First-principles data

Formula & Theory & Bulk modulus [GPa] & measured \\
\hline
R8 silicon & GFN1-xTB (tight binding) & 72 & bulk modulus = 108 GPa (Si-XII (r8), pressure derivative fixed at 5, compression) \\